Calculations on BeAu2O4 in P4/nmm with r2SCAN+rVV10 yield a computed least direct gap of 1.84 eV.

Calculations on the (110) orthorhombic Nb4Al surface in Fmmm with r²SCAN yield a work function of 3.8 eV.

Calculations on tetragonal KMo6O12 in I4/m with HSE yield a volume of 12 Å³/atom.

With r2SCAN+rVV10, we obtain for the (111) surface of As2S5 in Fdd2 (remark: may be polar) a surface energy of 0.3 J/m2.

With r2SCAN+rVV10, we obtain for Sr3IrO6 in R-3 a volume of 16 Å³/atom.

Calculations on Li4CdGe2TeSe6 in Cc with r2SCAN+rVV10 yield a formation energy of -0.8 eV/atom.

With r²SCAN, we obtain for a neutral O vacancy in triclinic Bi6RuO12 in P-1 (O-rich) a formation energy of 0.6 eV.

With r2SCAN+rVV10, we obtain for Ta(SeO3)F3 in P3 a magnetic moment of 0.0 μB/atom.

With r²SCAN, we obtain for KSc4As3Te2 in P63/mmc a surface energy of the lowest termination of the easiest face of 0.52 J/m² and a work function of the lowest termination of the easiest face of 1.27 eV.

With r²SCAN, we obtain for hexagonal SrGa6Al6O19 in P6_3mc a binding energy of a hydrogen-like donor of 44.5 meV, an orbital radius of a hydrogen-like donor of 12.9 Å and a static permittivity that screens a point charge of 12.4.

Calculations on orthorhombic TaNi5 in Cmmm with r²SCAN yield a shear modulus of 98 GPa and a Young's modulus of 259 GPa.

Calculations on orthorhombic Pt3IrS4 in Cmmm with r²SCAN yield a formation energy of -0.4 eV/atom.

With a learned potential (on structures that it relaxed and DFT didn't), we obtain for hexagonal Ba10V6O25 in P-6 (ion: Cu, by: interstitial, directions: 1) a migration barrier for interstitial Cu along the easiest path, by a learned potential of 2.58 eV.

Calculations on tetragonal Sr5O4 in P4/nmm with r2SCAN+rVV10 yield a magnetic moment of 0.0 μB/atom.

With r²SCAN, we obtain for the (101) orthorhombic Pd2GaSn3 surface in Pcca a surface energy of 0.7 J/m2.

Calculations on Cs2KCu44Ag6 in P3 with r²SCAN yield a computed band gap of 0.0 eV.

With an optimally tuned hybrid with spin-orbit coupling, we obtain for monoclinic Bi3SbS6 in Pc a computed band gap of 1.4 eV.

With r²SCAN, we obtain for KBiSi2O4 in P-3m1 a bulk modulus of 35 GPa.

With r²SCAN, we obtain for rhombohedral Li3Ca9Nd3Mg34Zn9 in R3m a formation energy of -0.1 eV/atom.

Calculations on triclinic La16FeIr7O48 in P-1 with HSE yield a computed band gap of 0.7 eV.

With r²SCAN, we obtain for monoclinic CaNb2C3 in C2/m a shear modulus of 153 GPa and a Young's modulus of 368 GPa.

With r²SCAN, we obtain for RaBaGaTaO6 in F-43m a shear modulus of 86 GPa and a Young's modulus of 219 GPa.

Calculations on the (001) tetragonal Ti4CuAu3 surface in P4mm with GGA-PBEsol yield a surface energy of 1.6 J/m2.

Calculations on the (001) monoclinic CuAgAl surface in P2/m with r²SCAN yield a surface energy of 0.9 J/m2.

With r²SCAN, we obtain for orthorhombic ZrGaGe in Cmcm a volume of 18 Å³/atom.

Calculations on orthorhombic Sr2GeAs2 in Pmc2_1 with r2SCANh yield a density of 4.64 g/cm³ and an energy above competing phases of 159 meV/atom.

With LAK, we obtain for triclinic Be11Al2Si11P24 in P1 a volume of 17 Å³/atom.

With r2SCAN+rVV10, we obtain for the (100) triclinic CsCdZn3Ga3Al2Te3Se9 surface in P1 a surface energy of 0.5 J/m2.

With HSEsol, we obtain for triclinic Mg11Hg4GeTe16 in P1 a computed band gap of 1.7 eV.

With r²SCAN, we obtain for tetragonal Fe6Au2Si in I4/mmm a magnetic moment of 0.0 μB/atom.

With r2SCAN+rVV10, we obtain for Li2VO3(OH) in P21 a bulk modulus of 57 GPa.

Calculations on Ni3In in P63/mmc with r2SCAN+rVV10 yield a largest atomic moment of 0.42 μB, a magnetisation of 0.00 T, a size of the spin polarisation at Fermi level of 0.00 % and a lead of parallel spins over the best other order of -4.2 meV per magnetic atom.